When a (100)-oriented orthorhombic ordered Zr$_{0.5}$Ti$_{0.5}$Si surface (space group Pmn2$_{1}$) (3.7 Å thick film) is calculated with DFT-PBEsol, the average nearest-neighbor distance is 2.504 Å, the extent of the slab's atomic coordinates along the surface normal is 2.091 Å and the minimum atomic pair distance r$_{min}$ is 2.392 Å.